Calculated properties

Crystal & Space group & observed & Method & Result \\
\hline
Rb2PtH6 & Fm-3m & - & HSE06 hybrid DFT & theoretical lowest direct bandgap 5.08 eV \\
RaBeSe2(110) & P21/c & - & r²SCAN+rVV10 & specific surface energy 0.5 J/m2 \\
Li2PdF4 & P21/c & - & HSE06 hybrid DFT & theoretical electronic band gap 2.6 eV \\
ordered Sr0.5Ca0.5SiN2 & I-4 & - & r2SCAN meta-GGA & volume per atom 13 Å^3/atom \\
LaYNi3 & R-3m & - & GGA-PBE & formation enthalpy -0.3 eV/atom \\
MgInAlO4 & P2/m & - & r2SCAN meta-GGA & volume per atom 11 Å^3/atom \\
Lu2NiIr & Fm-3m & - & r2SCAN meta-GGA & volume per atom 18 Å^3/atom \\
SrAgSF & P4/nmm & - & r2SCAN meta-GGA & magnetic moment per atom 0.0 μB/atom \\
InMo6S8 Chevrel phase & - & - & r2SCAN meta-GGA & ⟨γ⟩_Wulff 0.44 J/m2; fractional area of the dominant set of symmetry-equivalent faces on the Wulff polyhedron 64 %; flatness of the equilibrium crystal shape 1.02; degree of elongation of the equilibrium particle shape 1; sphericity of the Wulff shape 0.90; formation energy ΔE_f for a 5 nm crystallite -0.705 eV/atom \\
ZrSi2-type hafnium disilicide & - & density 8030 kg/m³, or 8.03 g/cm³ (C49) & r2SCAN meta-GGA & calculated density 8.02 g/cm3; formation energy ΔE_cp relative to the most competing phases 10 meV/atom; cohesive energy 5.79 eV/atom; density of states at the Fermi level 0.21 per eV per atom \\
ZrSn3O8 & P2 & - & r2SCAN meta-GGA & calculated density 6.61 g/cm3; formation energy ΔE_cp relative to the most competing phases 35 meV/atom; cohesive energy 5.49 eV/atom \\
NaVN2 & P4/nmm & - & r2SCAN meta-GGA & volume per atom 13 Å^3/atom \\